Calculated properties

| compound | method | max. long-lived d moment (PM state) [Bohr magnetons] | max. d-shell μ_inst [Bohr magnetons] | quasiparticle mass renormalization |
|---|---|---|---|---|
| 1T''-vanadium ditelluride | PBEsol+DMFT | 0.901 | 2.113 | 1.651 |